Computed values

| formula | space group | theory | result |
|---|---|---|---|
| VPt12Ga3 | P4/mmm | r²SCAN | V 3d orbital occupancy per atom 3.7; barycentre of the filled part of the V 3d band referenced to the Fermi energy -2.42 eV; Pt 5d orbital occupancy per atom 8.9; barycentre of the filled part of the Pt 5d band referenced to the Fermi energy -3.61 eV; Ga 4s orbital occupancy per atom 1.3; barycentre of the filled part of the Ga 4s band referenced to the Fermi energy -6.90 eV |
| Cu4AuZn | P2_1/m | r²SCAN | Drude plasma energy ħΩ_p 7.67 eV; root-mean-square Fermi velocity 10.3 ×10⁵ m/s; ρ0λ product 8.84 ×10⁻¹⁶ Ω m²; min. plasma freq. 6.83 eV; maximum plasma frequency 8.57 eV; product of resistivity and electron mean free path along the most favourable axis 7.39 ×10⁻¹⁶ Ω m² |
| ordered Rb0.5Li0.5CuCl2 | I222 | r²SCAN+rVV10 shifted to the HSE06 gap | direct optical absorption onset E_onset at 1 μm⁻¹ 4.81 eV; calculated E_onset − Eg 1.07 eV; direct optical absorption onset E_onset at 10 μm⁻¹ 5.07 eV; α at 589 nm (direct transitions only) 0.00 per μm; ideal solar cell efficiency for a 0.5 μm thick absorber with direct absorption only 0.0 % |
| Ag4AuIn | C2/m | r²SCAN | calculated bandgap energy 0.00 eV |
| FeAl2B2 | P4/mbm | r²SCAN | C_abs/V of a small sphere in water (400–700 nm) 10 μm²/μm³; C_abs/V of a small sphere in water (700–1350 nm) 5.7 μm²/μm³ |
| CaMoON2 | P1 | r²SCAN | shear modulus G 69.9 GPa; Young's modulus E 177 GPa; Poisson coefficient 0.27; mass density 4.86 g cm⁻³; incompressibility K 118 GPa; AU 0.87 |
| SrSe3 | Aea2 | r²SCAN+rVV10 shifted to the HSE06 gap | refractive index n (λ → ∞) 2.60; high-frequency dielectric constant ε∞ 6.76; refractive index at 589 nm 2.94; long-wavelength birefringence 0.101; birefringence at a wavelength of 589 nm 0.424; direct optical absorption onset E_onset at 1 μm⁻¹ 1.22 eV |
| ScZrCu3 | C2/m | r²SCAN | optical dielectric constant (real part, 633 nm) -4.1; imaginary dielectric function ε2(633 nm) 17 |